DFT results

- bixbyite In2O3 (Ia-3), C on O's site next to a vacancy of O, charge +1, spin 1/2, about C1 symmetry, nucleus: In with 5 O at 2.18 to 2.26 Å and 1 C at 2.21 Å, 2.21 Å from the atom with the most spin: HSE06 (remark: this charge is never the stable one; the isotropic part lacks core polarization) isotropic hyperfine coupling constant a$_{iso}$ for ¹¹⁵In -75.8 MHz, anisotropic ¹¹⁵In hyperfine interaction constant b (A∥ = a + 2b) 7.81 MHz
- InGaZnO$_{4}$ (No. 10), O$_\text{i}$-Al$_\text{Zn}$ pair, Ga and Zn ordered in rows, charge 0, spin 1/2, about C1 symmetry, nucleus: In with 6 O at 2.16 to 2.23 Å, 3.44 Å from the atom with the most spin: PBEsol on HSE06 geometries (remark: this charge is never the stable one; the isotropic part lacks core polarization) isotropic hyperfine coupling constant a$_{iso}$ for ¹¹⁵In 2.29 MHz, anisotropic ¹¹⁵In hyperfine interaction constant b (A∥ = a + 2b) 0.32 MHz